Simulation summary

| crystal | symmetry | system | theory | remark | result |
|---|---|---|---|---|---|
| Mg$_2$TaN$_3$ | - | (100)-cut slab, about 10 Å thick ({11-20} on the underlying hexagonal axes), with Ca for the outermost Mg | DFT-LDA | - | EA 1.39 eV |
| RbBe$_4$As$_3$ | P4/mmm | neutral arsenic-site vacancy (VAs) (4-fold site), 32-atom cell | r2SCAN+D3(BJ)-ATM | - | net μ$_{spin}$ per cell 0.936 μB; highest spin moment of any atom 0.090 μB |
| K$_2$Sn$_4$Se$_5$S$_3$ | P1 | - | LC-ωPBE | doubtful: it includes the strain energy of another functional's geometry | formation energy referenced to the Cm phases of KSn$_2$Se$_4$ and KSn$_2$S$_4$ 4.55 meV/atom |
| TiIr$_5$ | Cmmm | neutral iridium-site vacancy (VIr) (site 3 of 3), 36-atom cell | HSE12s | - | near-Fermi-level density of states (DOS, window half-width ≈ 0.4 eV) 0.608 states/eV per atom |
| Mg$_3$CuAl$_3$Ge$_2$ | P31m | bismuth atom occupying a germanium lattice site (BiGe), 1 in 6 | HSE06 hybrid DFT | - | ΔE$_{sub}$ 0.83 eV |
| VPtSSe$_3$ | Cm | nanosheet, 1 layer | rVV10 | - | energy of cleavage 0.47 J m-2 |
| SrNi3Ge2 | P63/mmc | (10-10) surface, 10.4 Å film | r2SCAN meta-GGA | - | near-Fermi-level density of states (DOS, window half-width ≈ 0.2 eV) 0.751 states/eV per atom |
| CaPtPdGa$_2$ | P4/nmm | - | PET-OMAD-S (machine-learned potential) | - | volume 18.4 Å^3/atom |
| V$_2$Pd$_3$ | Cmcm | (110) slab, 8.9 Å film | MS-B86bl | - | workfunction 3.82 eV |
| Tl$_4$ZrTe$_4$ | C2/m | (110) slab, 8.1 Å film | HSE06 hybrid DFT | - | surface energy σ 0.26 J m-2 |
| CaCuPtGe$_2$ | I$\bar{4}$m2 | (100) slab, 6.3 Å film | r2SCAN meta-GGA | - | surface energy σ 1.08 J m-2 |
| VCo8 | I4/mmm | (110) surface, 15.7 Å film | r2SCAN meta-GGA | doubtful | near-Fermi-level density of states (DOS, window half-width ≈ 0.2 eV) 0.733 states/eV per atom; spin polarization around the Fermi energy -51.99 %; highest spin moment of any atom 1.885 μB |
| La$_3$ScO$_6$ | Amm2 | (010) slab, 18.7 Å film | r2SCAN meta-GGA | - | ionisation energy 4.90 eV |
| MgLaCuGa$_2$ | I$\bar{4}$m2 | gold atom occupying a magnesium lattice site (AuMg), 1 in 5 | HSE12s | - | near-Fermi-level density of states (DOS, window half-width ≈ 0.4 eV) 0.398 states/eV per atom |
| MgPb$_2$S$_2$Se | I4/mmm | neutral lead-site vacancy (VPb), 30-atom cell | BEEF-vdW | - | theoretical widest DOS gap near the Fermi level E$_F$ 1.331 eV; theoretical gap between the highest occupied and lowest unoccupied levels 0.000 eV |
| Y$_2$Ni$_2$Ga | Immm | - | r2SCAN-L | - | near-Fermi-level density of states (DOS, window half-width ≈ 0.2 eV) 0.694 states/eV per atom |